First-principles data

compound; symmetry; theory; result; measured
Lu₃CaCO₃; R3m, #160; r²SCAN; "density 9.46 g/cm³; energy above competing phases 74 meV/atom; cohesive energy 6.41 eV/atom; states at Fermi level 0.17 per eV per atom"; -
Sr4TiTa3O12; Im-3m; r²SCANh; "density 7.37 g/cm³; energy above competing phases 51 meV/atom"; -
Be₂ZnS₃; Fdd2, #43; r²SCAN+rVV10; "density 3.12 g/cm³; energy above competing phases 17 meV/atom; cohesive energy 4.24 eV/atom"; -
Al₇Ga₅O₁₇; Cm, #8; r²SCAN; "density 4.17 g/cm³; energy above competing phases 46 meV/atom; cohesive energy 5.76 eV/atom"; -
(H₃O)NO₃ (hydronium nitrate); R3c, #161; r²SCAN+rVV10; "density 1.93 g/cm³; energy above competing phases 8 meV/atom; cohesive energy 3.64 eV/atom"; (H3O)NO3 (solid, Pna21): density 1.764 g/cm³ (194 K)
Pt₂K₂Ge; P3̄m1, #164; r²SCAN; "density 5.28 g/cm³; energy above competing phases 75 meV/atom; cohesive energy 3.71 eV/atom; states at Fermi level 0.45 per eV per atom"; -
AgBi4Te2; P3m1; r²SCAN+rVV10; "density 8.76 g/cm³; energy above competing phases 64 meV/atom; cohesive energy 2.69 eV/atom; states at Fermi level 0.18 per eV per atom"; -
BiNbO4; P2/c; r²SCAN; "density 7.66 g/cm³; energy above competing phases 15 meV/atom; cohesive energy 5.61 eV/atom"; BiNbO4 (phase not stated): density 7.297 g/cm³ (from XRD lattice parameters)
ZrHfO; P31m, #157; r²SCAN; "density 10.16 g/cm³; energy above competing phases 16 meV/atom; cohesive energy 6.91 eV/atom; states at Fermi level 0.27 per eV per atom"; -
P₂S₃ (diphosphorus trisulfide); P2₁/c, #14; r²SCAN+rVV10; "density 2.32 g/cm³; energy above competing phases 26 meV/atom; cohesive energy 3.45 eV/atom"; -
La₂SbO; P4/nmm, #129; r²SCAN+rVV10; "density 6.72 g/cm³; energy above competing phases 7 meV/atom; cohesive energy 5.89 eV/atom; states at Fermi level 0.53 per eV per atom"; -
Ag2CdGeTe4; I-42m; r²SCAN; "density 5.86 g/cm³; energy above competing phases 1 meV/atom; cohesive energy 2.68 eV/atom"; -
TiPt₂O₆; Pbcn, #60; r²SCAN+U; "density 9.30 g/cm³; energy above competing phases 27 meV/atom"; -
BaNaBr₃; Cmcm, #63; r²SCAN; "density 4.13 g/cm³; energy above competing phases 17 meV/atom; cohesive energy 3.66 eV/atom"; -
CoMn₄; I4/mmm, #139; r²SCAN; "density 6.86 g/cm³; energy above competing phases 19 meV/atom; cohesive energy 3.64 eV/atom; states at Fermi level 0.52 per eV per atom"; -
Pt4SnS6; R-3m; r²SCAN+rVV10; "density 6.86 g/cm³; energy above competing phases 172 meV/atom; cohesive energy 4.58 eV/atom; states at Fermi level 0.12 per eV per atom"; -
NbTe₃; Cmcm, #63; r²SCAN+rVV10; "density 7.37 g/cm³; energy above competing phases 17 meV/atom; cohesive energy 4.00 eV/atom; states at Fermi level 0.41 per eV per atom"; -
GeSeS; P4₂mc, #105; vdW-DF-cx; "density 4.34 g/cm³; energy above competing phases 35 meV/atom"; GeSeS (α): density 4 g/cm³
AgOs₃B₂; P6̄m2, #187; r²SCAN+rVV10; "density 16.05 g/cm³; energy above competing phases 259 meV/atom; cohesive energy 6.84 eV/atom; states at Fermi level 0.49 per eV per atom"; -
OsRe₂C; P6̄m2, #187; r²SCAN; "density 19.61 g/cm³; energy above competing phases 34 meV/atom; cohesive energy 7.75 eV/atom; states at Fermi level 0.38 per eV per atom"; -
InCo₄Sc; F4̄3m, #216; r²SCAN; "density 7.90 g/cm³; energy above competing phases 7 meV/atom; cohesive energy 4.40 eV/atom; states at Fermi level 1.07 per eV per atom"; -
Pb₄CaSe₅; P4/nmm, #129; r²SCAN+rVV10; "density 7.39 g/cm³; energy above competing phases 9 meV/atom; cohesive energy 3.81 eV/atom"; -
Mn₂Cu₆S₅; Cc, #9; r²SCAN; "density 5.02 g/cm³; energy above competing phases 28 meV/atom; cohesive energy 3.90 eV/atom"; -
GeS₂ (germanium(IV) sulfide); P4₂/nmc, #137; r²SCAN+D4; "density 3.39 g/cm³; energy above competing phases 29 meV/atom"; GeS2 (phase not stated): density 2.9 g/cm³